Computed values

| Compound | Space group | Theory | Formation enthalpy [eV per atom] |
|---|---|---|---|
| Zr3Ti3MnCo2Pd3 | Cmm2 | SevenNet-l3i5 (machine-learned potential) | -0.5 |
| Rh4As4Te3S | Cm | r2SCAN | -0.5 |
| Ga1 Ir1 V1 | P-62m, No. 189 | MACE-MPA-0 (machine-learned potential) | -0.4 |
| Au1 H2 Li1 | R-3m, No. 166 | HSE06 | -0.3 |
| Ga1 Rh6 Sn4 Zn1 | P6/mmm, No. 191 | MACE-MPA-0 (machine-learned potential) | -0.3 |
| Pt1 S4 Se2 Sn2 | P3m1, No. 156 | r2SCAN+D3(BJ) | -0.5 |
| MnPSe | Pmn21 | PBEsol | -0.5 |
| Cs2 F5 Mo1 O1 | I4mm, No. 107 | PBEsol | -2.7 |